MoSe₂Te₂V (space group Pm), 2D slab, 2 monolayers
functional: v2-sregTM
DOS near EF (about ±0.2 eV): 0.464 states/eV per atom
near-EF spin polarization: -38.52 %
maximum atom-resolved spin moment: 0.799 μB